Computed values

r2SCAN run on LiNbO3-type MgTiO3 (space group R3c) finished: lattice thermal conductivity in its best direction at 300 K by the Boltzmann equation in r2SCAN = 12.74 W/(m K), free path beyond which half of the heat is carried at 300 K by the Boltzmann equation in r2SCAN = 31.2 nm, mean lattice thermal conductivity with one isotope of each element at 300 K by the Boltzmann equation in r2SCAN = 12.72 W/(m K), share of the heat-carrying phonons' scattering that is by four-phonon collisions at 300 K by the Boltzmann equation in r2SCAN = 4 %
r2SCAN run on CdP2Sr2 (space group Pmmn) finished: density-of-states mass of the electrons = 0.49 mₑ, electron mass in the lightest direction = 0.13 mₑ, electron mass in the heaviest direction = 1.01 mₑ, electrons' distance to the next band at their edge = 0.54 eV, density-of-states mass of the holes = 0.56 mₑ, hole mass in the lightest direction = 0.15 mₑ
r²SCAN+rVV10 run on BeCN2 (space group P1) finished: electron effective mass = 0.60 electron masses
r²SCAN+D4 run on AsGeS (space group C2/m) finished: volume = 25 Å³ per atom
a calculation of effective masses (r²SCAN on HSE06's structure, without spin-orbit coupling) run on Rb2AgPdCl5 (space group Cmmm) finished: mean hole mass = 2.64 mₑ, density-of-states mass of the electrons = 5.14 mₑ, electron mass in the lightest direction = 0.75 mₑ, electrons' distance to the next band at their edge = 3.35 eV, density-of-states mass of the holes = 8.35 mₑ, hole mass in the lightest direction = 0.89 mₑ
r²SCAN+rVV10 run on RbScF4 (space group P4/mmm) finished: holes' distance to the next band at their edge = 0.57 eV, holes' least distance to the next band, among the states near their edge = 0.23 eV
G₀W₀@r²SCAN run on Ca2O6ScV (space group R3) finished: calculated least direct gap by G0W0 with spin-orbit coupling = 3.58 eV, calculated excess of the least direct gap over the band gap by G0W0 with spin-orbit coupling = 0.00 eV
r2SCAN run on F6GeTl2 (space group Fm-3m) (remark: without LO-TO splitting) finished: highest zone-center phonon = 598 cm⁻¹
PBEsol run on Al3Ca2Si (space group R-3m), wavelength: 633, thickness: 10 finished: least plasma energy over polarisations = 4.74 eV, ratio of the second-greatest to the greatest of the three principal plasma energies = 1, reflectance at 633 nm = 60 %, plasmonic quality −ε1/ε2 at 633 nm = 0.17, lightness L* = 82, redness a* = -1
r2SCAN run on HgMg8Pd (space group P4/mmm) finished: width of the hyperbolic range of photon energy = 0.00 eV, chroma C* = 1, lightness L* = 94, redness a* = -1, yellowness b* = 0.00, least plasma energy over polarisations = 5.98 eV
HSE06 run on Li3NbO4 (space group I-43m) finished: magnetic moment = 0.0 μB per atom
r2SCAN run on Al3Ga2NiTh3 (space group P-62m) finished: density = 8.40 g/cm³, energy above competing phases = 45 meV/atom, cohesive energy = 4.91 eV/atom, states at Fermi level = 0.55 per eV per atom